First-principles data

At the PBE+D3(BJ) level, 2H-WSe2 [P63/mmc] (-2% biaxial strain in the (0001) plane) shows an elastic strain energy of 12.54 meV/atom and an average in-plane stress (tensile positive) of -5.087 GPa.
At the PET-MAD-S 1.6 (machine-learned potential) level, InBAsSb [Pmm2] (+0.5% biaxial strain in the (001) plane) (remark: doubtful: it relaxed to a cell whose proportions differ from the given one's by over 8%) shows an elastic strain energy of 0.321 meV/atom and an average in-plane stress (tensile positive) of 0.465 GPa.
At the GFN1-xTB (tight binding) level, trigonal Al3P2As [P3m1] (+0.75% strain applied along the [1-100] axis) shows an elastic strain energy of 0.354 meV/atom and a σ (uniaxial, tension positive) of 0.702 GPa.
According to r2SCAN, rhombohedral Zn2AsBr [R3m] (uniaxially strained by +2.25% along [11-20], zero transverse strain) has an elastic strain energy of 3.348 meV/atom and a σ (uniaxial, tension positive) of 1.828 GPa.
At the PET-OMat-S+D3(BJ) (machine-learned potential) level, hexagonal LaYCl6 [P-6] ((0001) plane strained biaxially by +3%, remaining dimensions unchanged) shows an elastic strain energy of 9.239 meV/atom and an average in-plane stress (tensile positive) of 1.847 GPa.
According to PBE, rhombohedral Al4GaPAs4 [R3m] (+1% biaxial strain parallel to (0001)) has an elastic strain energy of 2.214 meV/atom and an average in-plane stress (tensile positive) of 1.520 GPa.
According to PET-OMat-S (machine-learned potential), rhombohedral FeBi2ScO6 [R3] (-2.4% biaxial strain parallel to (0001)) has an elastic strain energy of 13.86 meV/atom and an average in-plane stress (tensile positive) of -7.075 GPa.
According to LDA, Sn2Si3 [Cm] (+2% biaxial strain in the (001) plane, other dimensions held) has an elastic strain energy of 9.707 meV/atom and an average in-plane stress (tensile positive) of 2.954 GPa.
At the PET-OMat-S (machine-learned potential) level, rhombohedral LaAlO3 [R-3c] (+0.8% biaxial strain in the (0001) plane) shows an elastic strain energy of 1.801 meV/atom and an average in-plane stress (tensile positive) of 3.192 GPa.
According to PBE, AlIn [P4/mmm] (+4.5% uniaxial strain along [001], other dimensions held) (remark: doubtful) has an elastic strain energy of 10.95 meV/atom.
According to PET-OMAD-S (machine-learned potential), orthorhombic Ti5Hf2N7 [Immm] ((001) plane strained biaxially by -3.6%, remaining dimensions unchanged) has an elastic strain energy of 54.75 meV/atom and an average in-plane stress (tensile positive) of -26.89 GPa.
According to WC, δ-tungsten mononitride (+2% biaxial strain parallel to (0001)) (remark: doubtful) has an elastic strain energy of 15.08 meV/atom.